DFT results

With RPBE ΔSCF on r2SCAN+rVV10 geometries, we obtain for a surface Pt atom (bonded to 9 Pt, and to Zn of the adsorbate; level with the adsorbate-free surface's top heavy atom; one of 3 alike) beside the adsorbed product of the step ZnEt2 → ZnEt* + Et* on clean (111) surface of platinum (coverage 0.94 per nm²) (remark: its lab check passed, but had no case like this; the program warned about the relaxation's electronic state; the product may have lower forms) a BE(Pt 4f7/2) relative to the Fermi edge with single-line experimental calibration of 70.86 eV and a ΔEB(Pt 4f7/2) relative to the substrate line of -0.20 eV.